Computed values

## LiTiPtGa (space group F-43m)
r²SCAN results
hole effective mass m_h* harmonically averaged over directions: 0.965 mₑ
median of the energy distribution of optical transitions: 2.757 eV

## InGa3Al3As7 (space group R3m), -2.25% biaxial strain in the (0001) plane, other dimensions held
r2SCAN+D4 results
hole effective mass m_h* harmonically averaged over directions: 0.276 mₑ
E(ε) − E(0): 14.10 meV per atom
mean in-plane normal stress in the tension-positive convention: -4.521 GPa

## NaClF (space group I4/mmm), +1.6% biaxial strain in the (110) plane, other dimensions held
mBEEF results
hole effective mass m_h* harmonically averaged over directions: 1.980 mₑ

## C14H12Br4 (space group P-1)
rVV10 results
remark: doubtful
hole effective mass m_h* harmonically averaged over directions: 1.631 mₑ

## Zn5HgS6 (space group P1)
DFT-LDA results
hole effective mass m_h* harmonically averaged over directions: 0.488 mₑ

## C7H7NO3Se (space group P-1)
N12 results
remark: doubtful
hole effective mass m_h* harmonically averaged over directions: 4.686 mₑ

## LaSc3O6 (space group Imm2), +1% biaxial strain in the (010) plane, other dimensions held
r²SCAN results
hole effective mass m_h* harmonically averaged over directions: 1.154 mₑ
E(ε) − E(0): 2.951 meV per atom
mean in-plane normal stress in the tension-positive convention: 4.127 GPa

## C8H6S2 (space group P21/c), +1.5% uniaxial strain along [001]
HLE17 results
hole effective mass m_h* harmonically averaged over directions: 6.933 mₑ

## B2PAs (space group R3m)
GGA-PBEsol results
hole effective mass m_h* harmonically averaged over directions: 0.252 mₑ

## RbLi2BrCl2 (space group Immm), +1.6% uniaxial strain along [010]
GGA-PBEsol results
remark: doubtful
hole effective mass m_h* harmonically averaged over directions: 1.395 mₑ

## Cd5OTe4 (space group I-4m2), -1.2% uniaxial strain along [001]
GGA-PBEsol results
hole effective mass m_h* harmonically averaged over directions: 0.751 mₑ
E(ε) − E(0): 0.329 meV per atom
uniaxial normal stress (compression negative): -0.290 GPa

## Bi2Ge3O9 (space group P63/m)
rev-vdW-DF2 results
hole effective mass m_h* harmonically averaged over directions: 1.540 mₑ

## SiC (space group P3m1), +2% biaxial strain in the (11-20) plane, other dimensions held
DFT-LDA results
hole effective mass m_h* harmonically averaged over directions: 0.623 mₑ
observed: unstrained SiC (α, P63mc): hole mass = 1 m_e (weighted average)

## CSe2 (space group P42/mnm), at 2 GPa
r2SCAN+D3(BJ) results
remark: doubtful
hole effective mass m_h* harmonically averaged over directions: 0.603 mₑ

## wurtzite ZnTe (space group P63mc), +2% uniaxial strain along [11-20], other dimensions held
DFT-LDA results
hole effective mass m_h* harmonically averaged over directions: 0.232 mₑ
E(ε) − E(0): 2.876 meV per atom
uniaxial normal stress (compression negative): 1.623 GPa
observed: unstrained ZnTe (zincblende, F-43m): hole mass = 0.65 m_e

## Ga2F3 (space group C2/m), at 8 GPa
DFT-LDA results
remark: doubtful
hole effective mass m_h* harmonically averaged over directions: 1.855 mₑ